YMo2B6 [P6/mmm]; MACE-MPA-0 (machine-learned potential); average volume per atom: 9.7 Å³ per atom
ZrN [P63/mmc]; DFT-PBEsol; computed E_gap: 0.00 eV [measured: ZrN (phase not stated): band gap = 0 eV (metallic, no gap)]
Ti6Ga2O [P-3m1]; DFT-HSE06; ΔE_f: -0.94 eV atom⁻¹
Zn2Si [Fm-3m]; HISS; B_0: 82 GPa
Na2TlPSe4 [I-42m]; HSE12s (remark: without LO-TO splitting); top zone-centre optical mode: 443 cm⁻¹
Sc3AsS2Se4 [Cm]; HSE06+D3(BJ); minimum optical phonon frequency ω_min at the Γ point (imaginary modes negative): 71.53 cm⁻¹
YScGe2 [Amm2]; DFT-HSE06; v_t (polycrystal): 3.330 km/s; Θ_D (elastic): 398.4 K
VTeSe [P2/m]; DFT-r2SCAN (remark: doubtful: it includes the strain energy of another functional's geometry); ΔE_mix vs. P-3m1 VTe2 and P-3m1 VSe2: -0.539 meV/atom
ZnTeO4 [P2/c]; LDA+U; electron band mass: 0.23 mₑ
B4P3Sb [P3m1]; rMS-RPBEl; average volume per atom: 13.4 Å³ per atom
Hf3Sn [Pm-3m], keeping the Ti3Sn lattice; DFT-PBEsol (remark: without LO-TO splitting); top zone-centre optical mode: 223 cm⁻¹
Sc2InAlN4 [P2/m], under uniaxial strain of +1.2% in the [100] direction; DFT-r2SCAN; elastic strain energy: 1.533 meV/atom; longitudinal stress in uniaxial tension (+) or compression (−): 3.882 GPa
Zr4AuCu [I422]; DFT-PBEsol; density of electronic states g(E) within roughly 0.2 eV on either side of the Fermi level: 1.310 states/eV per atom
Ta3NbPd8 [C2/m]; AM05; ΔE_f: -0.47 eV atom⁻¹
NaBiSSe [R3m]; DFT-PBEsol; elastic modulus C33: 54.26 GPa; elastic modulus C44: 23.35 GPa; ν_VRH: 0.253; longitudinal acoustic velocity (polycrystalline average): 3.551 km/s; v_t (polycrystal): 2.042 km/s; Θ_D (elastic): 231.3 K
TiTaS [P4/nmm]; PBEsol+DMFT; largest screened d-shell local moment in the paramagnetic phase: 0.075 Bohr magnetons; instantaneous d-shell moment (maximum over sites): 1.564 Bohr magnetons; mass enhancement factor: 1.093